Calculations on BaCuTe2 in #129 (biaxial ε∥ = +0.5%, (001) plane) with r²SCAN yield a calculated energy gap of 0.00 eV.
With GGA-PBEsol, we obtain for AuBi2LaZn in #156 a calculated energy gap of 0.00 eV.
Calculations on Ge5N8Zr in #82 with r²SCAN yield a calculated energy gap of 1.80 eV.
Calculations on CGaHf2 in #160 with r²SCAN yield a calculated energy gap of 0.00 eV.
With vdW-DF-cx, we obtain for OF2 (oxygen difluoride) in #62 a calculated energy gap of 2.22 eV.
Calculations on As3GeTi2 in #115 with HSE06 yield a calculated energy gap of 0.00 eV.
Calculations on Sc4FeZnAlGa in R3m with vdW-DF2 yield a calculated energy gap of 0.00 eV.
Calculations on In2OTi6 in #225 with r²SCAN yield a calculated energy gap of 0.17 eV.
Calculations on a sheet of Mo4Se3Te5 with r2SCAN+rVV10 yield a calculated energy gap of 0.00 eV.
With PBEsol+DMFT, we obtain for FeNi6Pd in #187 a calculated energy gap of 0.00 eV.
With PBE0, we obtain for Cd2InLiSe4 in #121 (biaxial ε∥ = +1.5%, (001) plane) a calculated energy gap of 2.64 eV.
Calculations on Ge2NiY6 in #189 (biaxial ε∥ = +1%, (10-10) plane) with HSE06 yield a calculated energy gap of 0.00 eV.